First-principles data

Q: What does HISS give for an O vacancy near where SiO₂ meets the (11̄00) face of 4H-SiC (d = 5.5 Å from interface 2 into a-SiO₂, local coordination 2 × Si) (remark: one site in one model; the same calculation in HSE06 missed its lab check)?
A: The (+2/0) charge transition level above the VBM of 4H-SiC is 0.83 eV.